Computed values

revPBE gives wurtzite SiC a calculated band gap of 2.35 eV. When it is measured, the band gap is 3.2 eV (2H).
PBEsol gives Rb2K3Cl5 (space group C2/m) (+2.4% biaxial strain in the (010) plane) a volume of 28.0 Å³ per atom.